| crystal | symmetry | system | functional | remark | quadrupole coupling eQVzz/h of ²⁷Al [MHz] | field-gradient asymmetry η | net spin on the atom (in its Voronoi cell) [electrons] | net s spin on the atom (in its PAW sphere) [electrons] | net p spin on the atom (in its PAW sphere) [electrons] | net d spin on the atom (in its PAW sphere) [electrons] |
|---|---|---|---|---|---|---|---|---|---|---|
| wurtzite AlN | P63mc | C on N's site next to Mg on Al's site, charge +1, spin 1/2, about C1 symmetry, nucleus: Al with 4 N at 1.87 to 1.96 Å, 2.91 Å from the atom with the most spin | HSE06 | this charge is never the stable one | 8.57 | 0.36 | 0.017 | 0.004 | 0.008 | 0.002 |
| corundum (aluminum oxide) | - | Taᵢ center, charge -1, spin 1, about C1 symmetry, nucleus: Al with 4 O at 1.81 to 1.91 Å, 2.34 Å from the atom with the most spin | HSE06 | this charge is never the stable one; the ground state is unsure | -16.4 | 0.38 | 0.049 | -0.006 | 0.001 | 0.009 |